Crystal, System, Method, Remark, Result
bare Ta(110), "ordered monolayer of the thiol C11H24OS (R-SH → RS* + ½ H2, R = 11-hydroxyundecyl)", BEEF-vdW on rev-vdW-DF2 geometries, "not checked against measurements; a small difference, which magnifies errors", "reaction energy per added molecule (on going from 3.72 to 4.35 per nm², negative if favourable) -3.7 eV; reaction energy per added molecule (on going from 4.35 to 5.21 per nm², negative if favourable) -1.2 eV"
Mg grain boundary diffusion along the Σ9 (221)[1-10] symmetric tilt boundary in fcc Al, -, r2SCAN, this method missed its lab check, migration barrier of the pair of substitutional Mg and a vacancy on Al sites (along [11-4]) 0.96 eV; migration barrier of the Mg interstitial or interstitialcy (along [1-10]) 0.55 eV; migration barrier of the Mg interstitial or interstitialcy (along [11-4]) 0.87 eV
bcc Mo(110) / one sheet of h-BN / bcc Mo(110) junction, "listed from the bottom up, matched at 7:9:7 surface cells, strained by up to 1.3%, each crystal's close-packed rows turned from the last one's by 6° then 6°, taking the sheet's zigzag rows", vdW-DF-cx, the same calculation in r2SCAN missed its lab check; an idealized interface; a layer is distorted or partly rebuilt, work of adhesion (between the lower Mo and the h-BN) 1.38 J/m²
P-4m2 GaAlAs2 with 6.8×10²⁰ S atoms/cm³ occupying 3.12% of the As positions, "ordered alloy, periodic array of neutral dopants, at the undoped r2SCAN lattice, no spin-orbit coupling", HSE06 on r2SCAN geometries, not checked against measurements, shift of the valence band edge on doping (aligned at the host's cores) -0.073 eV; spectral weight kept by the valence band edge 97 %; share of the valence band edge on S 1.1 %; shift of the conduction band edge on doping (aligned at the host's cores) -0.097 eV; spectral weight kept by the conduction band edge 95 %; share of the conduction band edge on S 2.0 %
MFM capacitor of tetragonal (P4mm) PbZr0.5Ti0.5O3 (001) with its Rh-terminated RhAl(001) top and bottom electrodes shorted, "16 cation planes thick, ending in (Zr,Ti)O2 below and PbO above, ordered alloy, CsCl-type RhAl strained to fit the film, abrupt single-domain model, polarized away from the top interface, at the interface that the polarization points away from", r2SCAN+rVV10, not checked against measurements; the electrode is strained by up to 5.2%, areal density of contacts from the film's O to the electrode's Rh 6.3 per nm²; shortest length of contacts from the film's O to the electrode's Rh 1.98 Å; mean length of contacts from the film's O to the electrode's Rh 2.01 Å; areal density of contacts from the film's Pb to the electrode's Rh 6.3 per nm²; shortest length of contacts from the film's Pb to the electrode's Rh 2.64 Å; mean length of contacts from the film's Pb to the electrode's Rh 2.64 Å
N vacancy near the interface of Si3N4 deposited on the polar faces of Al0.25Ga0.75N, "5.0 Å into the amorphous Si3N4 from interface 1, the metal face, (0001), of Al0.25Ga0.75N against Si3N4, at a site bonded to 3 Si, Fermi level at the VBM of Al0.25Ga0.75N, against N2 molecules", HSE06, one site in one model; includes a wider rearrangement of the stack; not checked against measurements, formation energy (charge +1) -3.20 eV; formation energy (charge 0) -0.59 eV; formation energy (charge -1) 2.62 eV
"Si(100)-(2×1), with one F on each dimer atom", "etch step ClF(g) → Cl (on the site's own Si) + F (on a further Si and a further Si), with the surface's Si-Si parted (the first reaction of ClF near the Si-Si dimer bond of (*Si)2(*SiF)SiF), 1.18 nm² cell", r2SCAN+rVV10, -, F-Cl distance at the transition state (a bond that the reaction breaks) 1.87 Å; lower bound on the transition state's imaginary frequency 281 cm-1
prereaction complex for gas-phase formation of Ta(CH3)3(NH2)2 and HCl from Ta(CH3)3(NH2)Cl and NH3 by protonolysis, singlet, ωB97X-D3(BJ), -, entropy at 298 K and 1 bar relative to the separated reactants -178.8 J/(mol K); total Hirshfeld charge on the first reactant's atoms -0.27 e
the reaction SiBr2I2* → SiBr2I* + I* on Mo/Si-terminated tetragonal MoSi2(110), -, r2SCAN+rVV10//rev-vdW-DF2, not checked against measurements, reaction energy (each species adsorbed separately) -0.73 eV
N on O's site in amorphous Ga-Zn oxide (Ga:Zn = 1:1), mean over 7 sites with 2 Ga + 1 Zn around the replaced O, HSE06, "a learned potential made the glass; not checked against measurements, and a related check on crystals missed", transition level above valence band (+1/-1) 1.51 eV
N on O's site with added H near the interface of amorphous Al2O3 on amorphous InGa3Zn2O8, 2.5 Å into the amorphous InGa3Zn2O8 from interface 1, r2SCAN, one site in one model; shallow levels aren't counted; the passivant doesn't stay bonded at the defect; includes a wider rearrangement of the stack; a more oxidized form may be more stable, stable charge with the Fermi level at the VBM of amorphous InGa3Zn2O8 6 e; stable charge with the Fermi level at the CBM of amorphous InGa3Zn2O8 0.00 e
interstitial H near the interface of SiO2 on Si0.75Ge0.25(001) strained to Si, "1.0 Å into the amorphous SiO2 from interface 2, bonded to 1 O at charge +1, bonded to 1 Si at charge -1", HSE06, one site in one model; its rebonding leaves an atom further out short of a bond, "net spin moment (charge state 0) 1 μB; length of the H atom's shortest bond, to Si (charge state 0) 1.474 Å; intrinsic atomic orbital (IAO) charge of the H atom (charge state 0) -0.17 e; largest Hirshfeld spin of one atom, on Si (charge state 0) 0.50 μB"
gas-phase protolysis Cu(acac)2 + CH3CH(CH3)OH → Cu(CH3CH(CH3)O)(acac) + Hacac, "Hacac: acetylacetone (enol), acac: acetylacetonate", ωB97M-V//ωB97X-D3(BJ), this method missed its lab check on transition metals' reaction enthalpies, reaction enthalpy at 298 K 98.2 kJ/mol; Gibbs energy of reaction at 100 °C and 1 bar 89.9 kJ/mol; Gibbs energy of reaction at 200 °C and 1 bar 88.1 kJ/mol; Gibbs energy of reaction at 300 °C and 1 bar 86.5 kJ/mol; Gibbs energy of reaction at 400 °C and 1 bar 84.9 kJ/mol
amorphous oxide of In and Zn in the atomic ratio 2:1, "O atom (neighbours Zn at 1.88 Å (which has 4 O), Zn at 2.01 Å (5 O), In at 2.12 Å (6 O); 2.95 Å from the defect) at an O vacancy (charge +2; the missing O was bonded to 2 In and 1 Zn; nearest metals In at 2.1 Å, Zn at 2.4 Å, In at 3.0 Å, Zn at 3.0 Å and In at 3.2 Å)", HSE06 on r2SCAN geometries, such values missed their lab check; a learned potential made the glass; includes a lasting rearrangement of the glass, quadrupole coupling C_Q of ¹⁷O 4.61 MHz; field-gradient asymmetry η 0.58
reaction Rh(MeCp)(chd)* → Rh(cyclo[CH2CHCHCHCHCH])(MeCp)* + H* on Rh(111) precovered with 7.6 O per nm², "1.57 nm² cell, chd: 1,3-cyclohexadiene", harmonic transition-state theory on rev-vdW-DF2, "this method missed its lab check on clean surfaces' barriers; includes a transfer of charge that depends on the cell, and is probably overstated; the layer has a lower arrangement that the search missed; the layer rearranges into a higher form than its reference, and a lower one may exist; the search may have missed a lower arrangement of the layer; may be too fast, as any rise to the separated fragments isn't counted", log10 of the forward rate constant in s⁻¹ (200 °C) 7.2; log10 of the forward rate constant in s⁻¹ (300 °C) 8.1; log10 of the forward rate constant in s⁻¹ (400 °C) 8.7
SiO2/GaN system (polar GaN orientations), Si atom (bonded to 3 O at 1.58 to 1.60 Å and 1 F at 1.68 Å; bonded to the added F; 2.0 Å into the amorphous SiO2 from the interface at the Ga face (0001) of GaN) at an O vacancy with added F (charge +1; 1.0 Å into the amorphous SiO2 from the interface at the Ga face (0001) of GaN) in a stack, HSE06 ΔSCF, atoms' shifts narrowly missed their lab check; one small model of the interface; the frozen core made Si's shifts 12% too large in test molecules, core-level Si 2p binding-energy shift (relative to the same atom without the defect) 1.42 eV